Simulation summary

We ran r2SCAN meta-GGA on CaHf4N6 (Cmcm) and found that its density is 10.00 g/cm³, its energy above competing phases is -13 meV/atom and its cohesive energy is 6.98 eV/atom.
When orthorhombic perovskite SmScO3 is calculated with r2SCAN meta-GGA, the density is 6.37 g/cm³ and the energy above competing phases is -26 meV/atom.
When WMn2B4 (Immm) is calculated with r2SCAN meta-GGA, the density is 9.37 g/cm³, the energy above competing phases is 37 meV/atom, the cohesive energy is 5.99 eV/atom and the states at Fermi level is 0.29 per eV per atom.
We ran r2SCAN meta-GGA on V2WOs (Fm-3m) and found that its density is 14.19 g/cm³, its energy above competing phases is 20 meV/atom, its cohesive energy is 6.66 eV/atom and its states at Fermi level is 0.46 per eV per atom.
We ran r²SCAN+U+rVV10 on CoMoSeO6 (P2_1) and found that its density is 4.98 g/cm³ and its energy above competing phases is 45 meV/atom.
When BaAuSb (P63/mmc) is calculated with r2SCAN meta-GGA, the density is 8.06 g/cm³, the energy above competing phases is -127 meV/atom, the cohesive energy is 3.75 eV/atom and the states at Fermi level is 0.03 per eV per atom.
We ran r²SCAN+rVV10 on BiSb3Se6 (P2_1/m) and found that its density is 6.13 g/cm³, its energy above competing phases is 23 meV/atom and its cohesive energy is 3.02 eV/atom.
We ran r2SCAN meta-GGA on SrCaMgP2 (Cmc2_1) and found that its density is 2.85 g/cm³, its energy above competing phases is -16 meV/atom and its cohesive energy is 3.74 eV/atom.
When ZrAl2Si (I-4m2) is calculated with r2SCAN meta-GGA, the density is 4.38 g/cm³, the energy above competing phases is 52 meV/atom, the cohesive energy is 4.85 eV/atom and the states at Fermi level is 0.21 per eV per atom.
We ran r²SCAN+rVV10 on BaY2O2 (I4/mmm) and found that its density is 4.01 g/cm³, its energy above competing phases is 85 meV/atom, its cohesive energy is 5.85 eV/atom and its states at Fermi level is 0.49 per eV per atom.
We ran r²SCAN+rVV10 on GdPdZn (P-62m) and found that its density is 9.32 g/cm³, its energy above competing phases is 12 meV/atom, its cohesive energy is 4.18 eV/atom and its states at Fermi level is 0.66 per eV per atom.
We ran r²SCAN+rVV10 on Cu2HgSiTe2Se2 (Fmm2) and found that its density is 6.41 g/cm³, its energy above competing phases is 37 meV/atom and its cohesive energy is 3.23 eV/atom.